{"compound": "H-passivated Si(110) slab, one H per top Si atom, with 4.8 HCl per square nanometre adsorbed on it", "system": "removal of one surface atom as SiHCl2(g), 1.25 nm² cell", "method": "HSE06//r²SCAN+rVV10", "remark": "not checked against measurements; a rebuilt layer, which a real surface needn't reach; an upper bound", "lowest-energy removal cost among the sites examined, any ligands taken off the surface [eV]": 2.43}
{"compound": "clean Cu(110) surface after uptake of 8.4 Br atoms/nm²", "system": "removal of one surface atom as CuBr2(g), 0.72 nm² cell", "method": "rev-vdW-DF2//r²SCAN+rVV10", "remark": "not checked against measurements; an upper bound", "lowest-energy removal cost among the sites examined, any ligands taken off the surface [eV]": 2.85}